MoZnInF6 (P312, No. 149), neutral Cu_i, 27-atom cell; DD-RSH-CAM (remark: doubtful); computed widest gap near the Fermi level 2.758 eV